First-principles data

With r²SCAN, we obtain for Hf2ZrPd4P4 (space group Pm) a shear modulus G of 68.1 GPa, an elastic modulus (E) of 178 GPa, a Poisson's coefficient ν of 0.30, a mass density of 9.03 g/cc, a bulk modulus of 150 GPa and a universal anisotropy of 0.28.
Calculations on orthorhombic Ga3 Sn1 V12 (space group Pmmm) with r²SCAN yield a shear modulus G of 60.7 GPa, an elastic modulus (E) of 158 GPa, a Poisson's coefficient ν of 0.30, a mass density of 6.88 g/cc, a bulk modulus of 135 GPa and a universal anisotropy of 0.20.
Calculations on PtCuGa (space group C2/m) with r²SCAN yield a shear modulus G of 38.4 GPa, an elastic modulus (E) of 107 GPa, a Poisson's coefficient ν of 0.39, a mass density of 13 g/cc, a bulk modulus of 162 GPa and a universal anisotropy of 2.5.
With r²SCAN, we obtain for Ti4AgAl5 (space group P4/mmm) a shear modulus G of 67.1 GPa, an elastic modulus (E) of 170 GPa, a Poisson's coefficient ν of 0.26, a mass density of 4.48 g/cc, a bulk modulus of 119 GPa and a universal anisotropy of 1.0.
With r²SCAN, we obtain for orthorhombic N5 Sr5 V1 (space group Pbcm) a shear modulus G of 42.6 GPa, an elastic modulus (E) of 109 GPa, a Poisson's coefficient ν of 0.28, a mass density of 4.66 g/cc, a bulk modulus of 82.4 GPa and a universal anisotropy of 0.06.
With r²SCAN, we obtain for rhombohedral Ba1 F6 Se1 (space group R-3m) a shear modulus G of 24.0 GPa, an elastic modulus (E) of 62.9 GPa, a Poisson's coefficient ν of 0.31, a mass density of 4.61 g/cc, a bulk modulus of 55.5 GPa and a universal anisotropy of 0.65.
With r2SCAN+rVV10, we obtain for orthorhombic As1 La5 P4 (space group Immm) a shear modulus G of 47.8 GPa, an elastic modulus (E) of 119 GPa, a Poisson's coefficient ν of 0.24, a mass density of 5.29 g/cc, a bulk modulus of 76.7 GPa and a universal anisotropy of 0.65.
Calculations on orthorhombic Co3 Ir1 (space group Imm2) with r²SCAN yield a shear modulus G of 100 GPa, an elastic modulus (E) of 264 GPa, a Poisson's coefficient ν of 0.31, a mass density of 13 g/cc, a bulk modulus of 234 GPa and a universal anisotropy of 0.59.
Calculations on tetragonal As3 La2 Rh4 Sc1 (space group P-4m2) with r²SCAN yield a shear modulus G of 42.3 GPa, an elastic modulus (E) of 115 GPa, a Poisson's coefficient ν of 0.36, a mass density of 8.41 g/cc, a bulk modulus of 133 GPa and a universal anisotropy of 0.57.
With r2SCAN+rVV10, we obtain for Sr7SnP6 (space group Ibam) a shear modulus G of 20.0 GPa, an elastic modulus (E) of 51.8 GPa, a Poisson's coefficient ν of 0.29, a mass density of 3.48 g/cc, a bulk modulus of 41.4 GPa and a universal anisotropy of 0.15.
Calculations on tetragonal Ni4 P2 Zr1 (space group P42/mnm) with r²SCAN yield a shear modulus G of 90.1 GPa, an elastic modulus (E) of 237 GPa, a Poisson's coefficient ν of 0.31, a mass density of 7.64 g/cc, a bulk modulus of 212 GPa and a universal anisotropy of 0.12.
Calculations on monoclinic Ba2 In3 Pt2 Sn1 (space group Cm) with r²SCAN yield a shear modulus G of 24.6 GPa, an elastic modulus (E) of 64.0 GPa, a Poisson's coefficient ν of 0.30, a mass density of 8.57 g/cc, a bulk modulus of 51.5 GPa and a universal anisotropy of 0.75.
With r2SCAN+U, we obtain for Er2V2O7 (space group Fd-3m) a shear modulus G of 103 GPa, an elastic modulus (E) of 267 GPa, a Poisson's coefficient ν of 0.30, a mass density of 7.43 g/cc, a bulk modulus of 219 GPa and a universal anisotropy of 0.12.
Calculations on hexagonal Ca1 Ir3 Ni2 (space group P6/mmm) with r²SCAN yield a shear modulus G of 90.9 GPa, an elastic modulus (E) of 238 GPa, a Poisson's coefficient ν of 0.31, a mass density of 12.9 g/cc, a bulk modulus of 205 GPa and a universal anisotropy of 0.06.
Calculations on Sr2ScRh4Sb3 (space group P-4m2) with r²SCAN yield a shear modulus G of 36.8 GPa, an elastic modulus (E) of 98.6 GPa, a Poisson's coefficient ν of 0.34, a mass density of 7.63 g/cc, a bulk modulus of 103 GPa and a universal anisotropy of 0.17.
Calculations on stillwellite-type PbBPO5 with r²SCAN yield a shear modulus G of 49.5 GPa, an elastic modulus (E) of 128 GPa, a Poisson's coefficient ν of 0.29, a mass density of 5.73 g/cc, a bulk modulus of 101 GPa and a universal anisotropy of 0.44.
With r²SCAN, we obtain for SrCrN2 (space group P21/c) a shear modulus G of 27.9 GPa, an elastic modulus (E) of 76.0 GPa, a Poisson's coefficient ν of 0.36, a mass density of 4.69 g/cc, a bulk modulus of 91.9 GPa and a universal anisotropy of 1.1.
Calculations on orthorhombic Ba1 O4 Tl1 V1 (space group Pnma) with r²SCAN yield a shear modulus G of 18.1 GPa, an elastic modulus (E) of 48.7 GPa, a Poisson's coefficient ν of 0.35, a mass density of 6.21 g/cc, a bulk modulus of 53.3 GPa and a universal anisotropy of 2.9.
Calculations on tetragonal Pt6 Sb1 V1 (space group P4/mmm) with r²SCAN yield a shear modulus G of 58.5 GPa, an elastic modulus (E) of 161 GPa, a Poisson's coefficient ν of 0.38, a mass density of 17.7 g/cc, a bulk modulus of 218 GPa and a universal anisotropy of 0.19.
Calculations on Ba2PH (space group P21/c) with r2SCAN+rVV10 yield a shear modulus G of 18.4 GPa, an elastic modulus (E) of 46.4 GPa, a Poisson's coefficient ν of 0.26, a mass density of 4.36 g/cc, a bulk modulus of 31.4 GPa and a universal anisotropy of 0.50.
With r²SCAN, we obtain for monoclinic Al4 Cu2 Y3 (space group C2/m) a shear modulus G of 56.2 GPa, an elastic modulus (E) of 137 GPa, a Poisson's coefficient ν of 0.22, a mass density of 4.58 g/cc, a bulk modulus of 78.2 GPa and a universal anisotropy of 0.32.
Calculations on tetragonal Al4 Ru1 Sc5 (space group P4/mmm) with r²SCAN yield a shear modulus G of 52.2 GPa, an elastic modulus (E) of 132 GPa, a Poisson's coefficient ν of 0.26, a mass density of 3.87 g/cc, a bulk modulus of 90.8 GPa and a universal anisotropy of 3.4.
Calculations on orthorhombic As2 Sc5 Te2 (space group Cmce) with r²SCAN yield a shear modulus G of 41.3 GPa, an elastic modulus (E) of 104 GPa, a Poisson's coefficient ν of 0.26, a mass density of 5.31 g/cc, a bulk modulus of 70.7 GPa and a universal anisotropy of 0.16.
Calculations on ScHfAu2Ga2 (space group P-6m2) with r²SCAN yield a shear modulus G of 57.8 GPa, an elastic modulus (E) of 150 GPa, a Poisson's coefficient ν of 0.30, a mass density of 11.5 g/cc, a bulk modulus of 122 GPa and a universal anisotropy of 0.29.